Calculated properties

Task: estimate the r2SCAN result for BaMgGa₃(100) (I4̄m2, #119) (9.0 Å film).
Answer: E_surf 0.8 J/m^2

Q: What does optPBE-vdW give for Sr₆PtBi₂(101̄0) (P6̄2m, #189) (15.2 Å film)?
A: The workfunction is 2.7 eV.

Q: What does rev-vdW-DF2 give for Pb₂CdS₃ (Imm2, #44)?
A: The computed Eg is 0.6 eV.

Task: estimate the HSE06 result for a two-dimensional (2D) nanosheet of PtSn₂V₂Se₁₀ (Cm, #8) (1 layer) (remark: not the ground state).
Answer: net magnetic moment μ 0.2 μ_B/atom

Q: What does HISS give for a (010) film of CaZrO3 (about 10 Å thick (on the ordered crystal's own axes), with Sr for the outermost Ca)?
A: The IP is 3.6 eV.

Q: What does r2SCAN-L give for Rb₂OsF₆ (Fm3̄m, #225)?
A: The D(E) averaged from about 0.2 eV below to about 0.2 eV above EF is 0.898 states/eV per atom, the spin polarisation near the Fermi level is -100 % and the maximum local spin moment is 1.500 Bohr magnetons.

Q: What does HSE06 give for Au₃Sn₂Sb₂(110) (C2/m, #12) (12.1 Å film)?
A: The workfunction is 4.5 eV.

Q: What does optB88-vdW give for a neutral Se vacancy defect in BaAg₂InSe₄ (I4̄2m, #121) (32-atom cell, from the pure elements) (remark: doubtful: it includes the strain energy of another functional's geometry)?
A: The E_f is 1.3 eV.

Task: estimate the PBEsol result for RhCo(110) (P4mm, #99) (7.4 Å film).
Answer: workfunction 5.0 eV

Task: estimate the PET-MAD-S 1.6 (machine-learned potential) result for Ga substituting for Pd in PdSe2 (Pa-3) (1 in 8).
Answer: substitution energy E_sub 0.1 eV

Task: estimate the SOGGA result for o-MAX TiMo₂AlC₂.
Answer: D(E) averaged from about 0.4 eV below to about 0.4 eV above EF 0.442 states/eV per atom

Task: estimate the HSE06 result for the (001) surface of Ag4Al7 (C2/m) (13.1 Å film) (remark: doubtful: it includes the strain energy of another functional's geometry).
Answer: E_surf 1.0 J/m^2

Task: estimate the PET-OMat-S (machine-learned potential) result for Sr₄AuGa (P4/mmm, #123).
Answer: GH 11.26 GPa, E_Hill 28.40 GPa, elastic constant C11 40.43 GPa, elastic constant C12 14.43 GPa, elastic constant C13 11.48 GPa and elastic constant C33 27.03 GPa

Task: estimate the N12 result for Se on the P site (site 2 of 2) in Al₂NP (P3m1, #156) (1 in 8) (remark: doubtful: it includes the strain energy of another functional's geometry).
Answer: substitution energy E_sub 0.4 eV

Q: What does r2SCAN give for Cd₂Pb₂P₃Sb (C2, #5)?
A: The D(E) averaged from about 0.4 eV below to about 0.4 eV above EF is 0.080 states/eV per atom.

Q: What does SevenNet-l3i5 (machine-learned potential) give for Cu substituting for Pd (next to 4 Ag and 8 Pd) in Pd6AuAg (P4/mmm) (1 in 24)?
A: The substitution energy E_sub is -0.2 eV.